Simulation summary

HSE12 run on MoSi2-type OsAl2 finished: theoretical band-gap energy = 1.26 eV
PBEsol run on Pd3Au4AgSn8 in P-3m1, Ga substituting for Sn (site 4 of 4), 1 in 24 finished: electronic DOS in a window of about ±0.4 eV centered on the Fermi energy = 0.375 states/eV per atom
PET-OMat-S (machine-learned potential) run on La5Se4S(100) slab in I4/mmm, No. 139, 6.3 Å thin film finished: surface energy σ = 0.82 J m-2
vdW-DF-cx run on Hf2Zr2TiN5 in I4mm, (110) surface, 4.5 Å film finished: electronic DOS in a window of about ±0.2 eV centered on the Fermi energy = 0.485 states/eV per atom
PBEsol+DMFT run on Ta2V2CN3(11-20) slab in P3m1, No. 156, 4.7 Å thin film finished: largest persistent d-electron local moment in the paramagnet = 0.559 Bohr magnetons, max. instantaneous d moment = 1.779 Bohr magnetons, mass enhancement m*/m = 1.290
PBEsol run on Tl2PtCl5Br in I4mm, No. 107, point defect H(i) (q = 0), 36-atom simulation cell, with respect to the elemental phases finished: formation enthalpy = 0.57 eV
MS-PBEl run on Yb5Si3 in P63/mcm, (10-11) surface, 11.9 Å film finished: electronic DOS in a window of about ±0.2 eV centered on the Fermi energy = 0.596 states/eV per atom
MS-PBEl run on glaserite-type K3NaMo2O8 in P-3m1, No. 164, point defect N(O) (3-fold site), substitution level 1/24 (remark: doubtful: it includes the strain energy of another functional's geometry) finished: ΔE_sub = 5.02 eV